First-principles data

compound; theory; d(N_ads–Cu_surf), shortest [angstrom]; C–H bond length in the adsorbate [angstrom]; C–N bond length in the adsorbate [angstrom]
HCN* on Cu(111); rev-vdW-DF2; 1.95; 1.07; 1.16